Computed values

[r2SCAN meta-GGA] PdLa [Pnma, orthorhombic]: mean atomic volume = 25.5 Å3/atom
[r2SCAN+U] MnCs2O3 [P2_1/m, monoclinic]: net magnetic moment μ = 0.00 Bohr magnetons per atom
[r2SCAN+rVV10] Rb2CuCl4·2H2O [P4_2/mnm, tetragonal]: formation energy per atom = -1.41 eV per atom
[r2SCAN meta-GGA] MgAgF5 [P-1, triclinic]: mean atomic volume = 13.3 Å3/atom